Computed values

electron-induced cleavage of a free LaCl3(CO) molecule into neutral LaCl3, the CO⁺ fragment ion and 2 outgoing electrons | B2GP-PLYP-D3(BJ)//ωB97X-D3(BJ) (remark: not checked against measurements) | thermochemical threshold E_th(0 K) 14.57 eV
ordered Hf0.5Zr0.5O2 (space group No. 7), N dopant on an O site paired with a Ga dopant on a Hf site (N_O–Ga_Hf), polar orthorhombic phase, Hf and Zr in alternate (001) planes, charge +1, spin 1/2, on the O site with 2 Hf and 1 Zr at a mean 2.11 Å, about C1 symmetry, nucleus: Ga with 4 O at 1.86 to 2.15 Å and 1 N at 1.92 Å, part of the defect, 1.92 Å from the atom with the most spin | PBEsol on HSE06 geometries (remark: the isotropic part lacks core polarization) | Fermi contact term for ⁶⁹Ga -154 MHz | Ga-69 dipolar hyperfine constant A_dip (A∥ = A_iso + 2A_dip) 2.95 MHz
the reaction BHN(C(CH3)(NCH3))(CH3)* → Me-amd* + BH* on Co(0001), Me-amd: N,N'-dimethylacetamidinate | rev-vdW-DF2 (remark: this method missed its lab check) | activation energy from the adsorbed reactant 0.90 eV
GaN(10-10) with NH2 and H coadsorbed on all surface Ga and N sites, respectively (one per site), reaction NH2* + HCOOH → O2CH* + NH3 (surface group's replacement), 0.99 nm² surface cell | r2SCAN+rVV10 | zero-point vibrational energy (ZPVE) correction to the adsorption energy prior to reaction -0.01 eV | change in zero-point energy from isolated reactants to isolated products -0.05 eV